Computed values

Task: estimate the PET-OMat-S (machine-learned potential) result for HfZrTi2S4Se4 in C2/m (remark: doubtful: it includes the strain energy of another functional's geometry).
Answer: ZrTiS2Se2–HfTiS2Se2 mixing energy (P2/m endmembers as reference) 0.087 meV atom⁻¹